DFT results

RuHfI₆ (P-31m) / PET-MAD-S 1.6+D3(BJ) (machine-learned potential) / formation energy: -1.0 eV per atom
K3HCl2 (P-3m1), -1.5% uniaxial strain along [11-20] / DFT-LDA / E_strain: 0.375 meV/atom / uniaxial stress (+ tensile, − compressive): -0.313 GPa
WSi5C6 (P3m1) / DFT (PBEsol) / formation energy: -0.1 eV per atom
MgNaSb (F-43m) / WC / calculated minimum vertical band gap: 1.055 eV
YGa₃N₄ (R3m) / DFT (PBEsol) / calculated minimum vertical band gap: 1.449 eV
C2F6S (P21/m), at 1 GPa / rVV10 / calculated bandgap energy: 4.0 eV
AlB₂P₂Sb (P3m1) / r2SCAN meta-GGA / formation energy: -0.1 eV per atom
ZnMoNb₂ (P4/mmm) / AM05 / mean density of states in a window of roughly ±0.2 eV centred on EF: 0.500 states/eV per atom
PdAgZn (I4mm) / HSE12s (remark: doubtful: it relaxed to a cell whose proportions differ from the given one's by over 8%) / single-crystal elastic constant C13: 98.50 GPa / single-crystal elastic constant C33: 119.1 GPa / single-crystal elastic constant C44: 60.18 GPa / Poisson's ratio (Hill): 0.371 / polycrystalline P-wave velocity: 3.803 km s⁻¹ / vt (polycrystal): 1.722 km s⁻¹
SnCdCu₂SeTe₃ (Cm) / N12 / V/N: 28 Å^3/atom
Mg2Nb2Ti (I4/mmm) / MACE-MPA-0 (machine-learned potential) / formation energy: 0.1 eV per atom
Pt2Ge3S2Se3 (R3m), at 0.5 GPa / DFT (PBEsol) / mass density: 8.097 g/cm^3 / mean nearest-neighbour distance: 2.579 Å / ⟨d⟩ from the Pt site to its 6 NNs: 2.573 Å